formula; space group; case; functional; result
ordered Ga₀.₅Al₀.₅N; R3m, no. 160; temperature: 300; Boltzmann equation in PET-MAD (on a structure that the potential relaxed and DFT didn't); "mean lattice thermal conductivity at 300 K by the Boltzmann equation in a learned potential 107.3 W/(m K); mean lattice thermal conductivity with one isotope of each element at 300 K by the Boltzmann equation in a learned potential 117.7 W/(m K); mean width of the phonons, as a share of their frequency, at 300 K by the Boltzmann equation in a learned potential 0.2 %; free path beyond which half of the heat is carried at 300 K by the Boltzmann equation in a learned potential 166.6 nm"
FePS; P21/c; temperature: 300; Boltzmann equation in PET-MAD, on a structure that the potential relaxed and DFT didn't; "mean lattice thermal conductivity at 300 K by the Boltzmann equation in a learned potential 55.17 W/(m K); lattice thermal conductivity in its best direction at 300 K by the Boltzmann equation in a learned potential 61.67 W/(m K); lattice thermal conductivity in its worst direction at 300 K by the Boltzmann equation in a learned potential 45.72 W/(m K); ratio of the best direction's lattice thermal conductivity to the worst's at 300 K by the Boltzmann equation in a learned potential 1.35; mean lattice thermal conductivity with one isotope of each element at 300 K by the Boltzmann equation in a learned potential 58.51 W/(m K); mean width of the phonons, as a share of their frequency, at 300 K by the Boltzmann equation in a learned potential 0.1 %"
ZrCuSiAs-type ZnLaAsO; -; temperature: 300; Boltzmann equation in PET-MAD (on a structure that the potential relaxed and DFT didn't); "mean lattice thermal conductivity at 300 K by the Boltzmann equation in a learned potential 5.80 W/(m K); lattice thermal conductivity in its best direction at 300 K by the Boltzmann equation in a learned potential 7.50 W/(m K); lattice thermal conductivity in its worst direction at 300 K by the Boltzmann equation in a learned potential 2.40 W/(m K); ratio of the best direction's lattice thermal conductivity to the worst's at 300 K by the Boltzmann equation in a learned potential 3.06; mean lattice thermal conductivity with one isotope of each element at 300 K by the Boltzmann equation in a learned potential 5.80 W/(m K); mean width of the phonons, as a share of their frequency, at 300 K by the Boltzmann equation in a learned potential 2.2 %"
ScAlF6; R-3; temperature: 300; Boltzmann equation in PET-MAD (on a structure that the potential relaxed and DFT didn't); "mean lattice thermal conductivity at 300 K by the Boltzmann equation in a learned potential 5.20 W/(m K); lattice thermal conductivity in its best direction at 300 K by the Boltzmann equation in a learned potential 6.20 W/(m K); lattice thermal conductivity in its worst direction at 300 K by the Boltzmann equation in a learned potential 4.70 W/(m K); ratio of the best direction's lattice thermal conductivity to the worst's at 300 K by the Boltzmann equation in a learned potential 1.31; mean lattice thermal conductivity with one isotope of each element at 300 K by the Boltzmann equation in a learned potential 5.20 W/(m K); mean width of the phonons, as a share of their frequency, at 300 K by the Boltzmann equation in a learned potential 2.4 %"